r²SCAN run on La4S2TeSeH4 (C2/m, monoclinic), biaxial ε∥ = +1.5%, (010) plane finished: min. optical phonon freq. at Γ (imag. as negative) = 78.71 cm-1, relative permittivity εr (electronic contribution, averaged over directions) = 7.242, static refractive index n(0) averaged over directions = 2.691
GGA-PBEsol run on Cr3Al (Fm-3m, cubic) (remark: doubtful) finished: min. optical phonon freq. at Γ (imag. as negative) = 201.2 cm-1
PET-OMAD-S (machine-learned potential) run on Y2S2Se (Immm, orthorhombic) finished: formation energy = -2.07 eV atom⁻¹
GGA-PBEsol run on LaIrGa3 (I4mm, tetragonal) finished: volume per atom = 19.4 Å^3/atom
DFT-LDA run on La4Mg3Ga (R-3m, rhombohedral) finished: density of states within about 0.2 eV of the Fermi energy = 1.089 states/eV per atom
GGA-PBEsol run on YAuInGa4 (P4/mmm, tetragonal) finished: calculated band gap = 0.00 eV
r²SCAN run on MnCo3Ga4 (P4/mmm, tetragonal), under uniaxial strain of +3% in the [001] direction, other dimensions fixed finished: min. optical phonon freq. at Γ (imag. as negative) = 79.14 cm-1
SG4 run on GaAl4N2P3 (I-4m2, tetragonal) finished: min. optical phonon freq. at Γ (imag. as negative) = 82.31 cm-1
BEEF-vdW run on Ta5Nb3Se4 (I4mm, tetragonal) finished: formation energy = -0.48 eV atom⁻¹
PBEsol+D3(BJ) run on InAlTe3 (C2/m) (remark: doubtful: it includes the strain energy of another functional's geometry) finished: formation energy = -0.16 eV atom⁻¹
GGA-PBEsol run on CuRhPt2Al4 (P4mm) (remark: without LO-TO splitting) finished: highest Γ-point phonon frequency = 377 cm-1
r²SCAN+rVV10 run on Ge2Pb7C (R3m, rhombohedral) finished: density of states within about 0.2 eV of the Fermi energy = 0.244 states/eV per atom
r²SCAN run on Zr4AsP3Te2Se2 (P1) finished: maximum zone-centre phonon frequency ω_max of the modelled cell = 318.8 cm-1, energy relative to the composition-weighted average of Zr2As2TeSe and Zr2P2TeSe in their Imm2 forms = 2.303 meV per atom
r²SCAN run on Mn2FeSi (F-43m, cubic), fixed Mn2FeGe cell (remark: without LO-TO splitting) finished: highest Γ-point phonon frequency = 305 cm-1
BEEF-vdW run on Mg2InHf3Ir6 (Immm, orthorhombic) finished: formation energy = -0.77 eV atom⁻¹
DFT-LDA run on ZrNi2Cu (I-4m2) finished: volume per atom = 12.7 Å^3/atom
GGA-PBEsol run on Al3PAs2 (P3m1) finished: volume per atom = 22.1 Å^3/atom
MEAM (force field) run on CrMn2Ni (Fm-3m, cubic), (001) plane strained biaxially by +3.6%, remaining dimensions unchanged (remark: without LO-TO splitting) finished: highest Γ-point phonon frequency = 248 cm-1
MACE-MPA-0 (machine-learned potential) run on W3Li2 (I4/mmm, tetragonal) finished: maximum zone-centre phonon frequency ω_max of the modelled cell = 310.4 cm-1
r²SCAN run on LaGaSe2 (P21), +2% biaxial strain in the (001) plane (remark: without LO-TO splitting) finished: highest Γ-point phonon frequency = 217 cm-1
GGA-PBEsol run on TaNbGe (Fmmm, orthorhombic), -2% [001] uniaxial strain finished: density of states within about 0.2 eV of the Fermi energy = 0.591 states/eV per atom, strain energy = 5.646 meV per atom, uniaxial stress (+ tensile, − compressive) = -5.702 GPa
DFT-LDA run on Ni2AgCuIn2 (P3m1), -2% biaxial strain in the (11-20) plane (remark: doubtful) finished: strain energy = 7.562 meV per atom
BEEF-vdW run on SrZnC2O6 (R-3, rhombohedral) finished: direction-averaged hole mass mh (harmonic mean) = 2.948 m0, VRH shear modulus G = 28.75 GPa, Hill Young's modulus EH = 77.03 GPa, second-order elastic constant C11 = 150.9 GPa, second-order elastic constant C12 = 77.07 GPa
GGA-PBEsol run on stannite Ag2ZnSnTe4 finished: min. optical phonon freq. at Γ (imag. as negative) = 33.63 cm-1